DFT results

formula & system & functional & remark & ΔH_298 with respect to the isolated reactants [kJ/mol] \\
\hline
pre-reaction complex of the gas-phase protolysis Al(C2H5)3 + N2H4 → Al(NH2NH)(C2H5)2 + C2H6 & singlet & PW6B95-D3(BJ)//ωB97X-D3(BJ) & not checked against measurements & -105.0 \\